Task: estimate the r²SCAN result for Sr2AgCd (P21/m).
Answer: mean distance from the Cd site to its 2 nearest neighbours 2.900 Å

Task: estimate the PBEsol result for Sr2CdO2I2 (C2/m).
Answer: mean distance from the Cd site to its 2 nearest neighbours 2.058 Å